Simulation summary

[r2SCAN+D4] MoWS8 in P1: ΔHf = -0.55 eV atom⁻¹
[r2SCAN] Be2ZnSi3N6 in C2: total magnetic moment per atom = 0.00 Bohr magnetons per atom
[r2SCAN] Cu4MgY in P63mc, (10-13) face: E_surf = 1.46 J/m2
[r2SCAN+U] Mn2MoO6 in P-1: ΔHf = -1.93 eV atom⁻¹